Simulation summary

NiRu₃ in P4/mmm
functional: RPA@PBEsol
remark: doubtful: it includes the strain energy of another functional's geometry
enthalpy of formation: 0.17 eV atom⁻¹